Calculated properties

Crystal & Space group & Theory & Result \\
\hline
Tl3YSb2S6 & C2/m & r2SCAN+rVV10 shifted to the HSE06 gap & principal refractive index at 589 nm (axis close to the bc-plane normal) 4.27; index of refraction along b at a wavelength of 589 nm 4.25; refractive index (589 nm, 7° from c) 4.40 \\
cesium yttrium neptunium selenide Cs$_{2}$Y$_{2}$NpSe$_{6}$ & C2/m & r2SCAN+rVV10 shifted to the HSE06 gap & refractive index at 589 nm normal to the ab plane 2.20; index of refraction at 589 nm along a principal axis tilted 6° from a 2.40; RI (λ = 589 nm, close to the ac-plane normal) 2.41 \\
triclinic AgPdI3O9 & P-1 & r2SCAN shifted to the HSE06 gap & refractive index at 589 nm for light polarized at 26° to b 2.08; index of refraction at 589 nm along a principal axis tilted 28° from a 2.15; refractive index (589 nm, 44° from c) 2.23 \\
BiNaTeS & R3m & r2SCAN shifted to the HSE06 gap + spin-orbit coupling & RI at 589 nm (polarization ⊥ c) 4.02; refractive index n in the crystallographic c direction at λ = 589 nm 3.91 \\
strontium vanadium oxide SrVO$_{3}$ & P4/mbm & r2SCAN+U shifted to the HSE06 gap & RI at 589 nm (polarization ⊥ c) 2.88; refractive index n in the crystallographic c direction at λ = 589 nm 2.50 \\
trigonal TmAgTe2 (thulium silver telluride) & P-3m1 & r2SCAN+rVV10 shifted to the HSE06 gap & RI at 589 nm (polarization ⊥ c) 4.48; refractive index n in the crystallographic c direction at λ = 589 nm 3.98 \\
Ti$_{2}$Cu$_{2}$La$_{2}$Ba$_{2}$O$_{11}$ & P4/mmm & r2SCAN shifted to the HSE06 gap & RI at 589 nm (polarization ⊥ c) 2.47; refractive index n in the crystallographic c direction at λ = 589 nm 2.17 \\
cesium strontium plutonium oxide Cs$_{2}$SrPu$_{3}$O$_{12}$ & R$\bar{3}$m & r2SCAN shifted to the HSE06 gap & RI at 589 nm (polarization ⊥ c) 2.31; refractive index n in the crystallographic c direction at λ = 589 nm 2.09 \\
lithium lead zirconium fluoride Li$_{2}$PbZrF$_{8}$ & I$\bar{4}$ & r2SCAN shifted to the HSE06 gap & RI at 589 nm (polarization ⊥ c) 1.62; refractive index n in the crystallographic c direction at λ = 589 nm 1.63 \\
MnNa$_{4}$Ge$_{2}$Se$_{6}$ & C2 & r2SCAN shifted to the HSE06 gap & index of refraction at 589 nm along a principal axis tilted 41° from a 2.41; refractive index (589 nm, 25° from c) 2.48; index of refraction along b at a wavelength of 589 nm 2.57 \\
LiFeVP$_{2}$O$_{10}$H$_{2}$ & P1 & r2SCAN+U shifted to the HSE06 gap & refractive index (589 nm, 18° from c) 1.85; index of refraction at 589 nm along a principal axis tilted 18° from a 1.86; refractive index at 589 nm for light polarized at 39° to b 1.99 \\
Sr2BeGe2O7 & P-421m & r2SCAN shifted to the HSE06 gap & RI at 589 nm (polarization ⊥ c) 1.72; refractive index n in the crystallographic c direction at λ = 589 nm 1.77 \\